Calculated properties

r2SCAN+D3(BJ)-ATM run on monoclinic KLuW2O8, Lu_i×, 48-atom supercell, referenced to the pure elements (remark: doubtful: the cell isn't fully relaxed) finished: defect formation energy = 1.0 eV
HSE06 run on monoclinic ordered Mg0.625Zn0.375O [#10], V_O× (site 2 of 4), 32-atom supercell, referenced to the pure elements (remark: doubtful: it includes the strain energy of another functional's geometry) finished: defect formation energy = 5.5 eV